We ran r2SCAN on Co3Cu5C (space group P-3m1) (no spin) and found that its volume per atom is 10 Å³ per atom. We ran r2SCAN on Rh15IrB16O48 (space group R-3) (remark: or more) and found that its smallest principal effective mass of holes is 50.00 mₑ and its hole effective mass in the heaviest direction is 50 mₑ.